V$_{2}$CB(1 1 0) (space group P4/mmm, No. 123), d$_{slab}$ = 8.4 Å / GGA-PBE / mean distance to the nearest neighbour 2.050 Å / distance between the film's outermost nuclei 6.599 Å / shortest distance between two atoms 1.949 Å